{"formula": "CdI2-type VTe2", "case": "+3% equibiaxial strain in (0001)", "xc": "LDA+SOC", "net magnetic moment μ [μ_B/atom]": 0.3}
{"formula": "Sb2TeO6", "sg": "Aea2", "xc": "DSH", "computed energy gap [eV]": 2.1}
{"formula": "Ni3AgCuGa3", "sg": "Pmm2", "case": "+1.5% biaxial strain in (100), no Poisson relaxation", "xc": "DFT (r2SCAN)", "DOS within ~0.2 eV of EF [states/eV per atom]": 0.480, "total energy per atom referenced to zero strain [meV/atom]": 5.310, "⟨σ∥⟩ (tension positive) [GPa]": 4.256}
{"formula": "IrPtNiGa", "sg": "P4/nmm", "xc": "DFT (LDA)", "DOS within ~0.2 eV of EF [states/eV per atom]": 1.165, "spin polarization P close to the Fermi level [%]": -14.15, "largest on-site spin moment [Bohr magnetons]": 0.377}
{"formula": "BaPtSn", "sg": "P213", "xc": "PET-MAD-S 1.6 (machine-learned potential)", "enthalpy of formation [eV per atom]": -1.0}
{"formula": "Cd2FeHgTe4", "sg": "Pmm2", "case": "+1.5% uniaxial deformation along [010]", "xc": "hybrid DFT (HSE06)", "computed energy gap [eV]": 1.4}
{"formula": "Ru6CoNi", "sg": "Pm-3", "xc": "SevenNet-l3i5 (machine-learned potential)", "remark": "without LO-TO splitting", "maximum zone-center phonon frequency (no LO-TO splitting) [1/cm]": 300}
{"formula": "Na6AsPS8", "sg": "Pm", "case": "+2% uniaxial strain along [001]", "xc": "r2SCAN+rVV10", "remark": "doubtful", "direction-averaged hole mass mh (harmonic mean) [mₑ]": 4.697}